DFT results

VMnInF6 (space group P312) was studied in DFT-LDA, where its largest spin moment on one atom equals 4.392 μB.
CrTiCl5 (space group Immm) was studied in r2SCAN meta-GGA (remark: doubtful), where its largest spin moment on one atom equals 3.651 μB.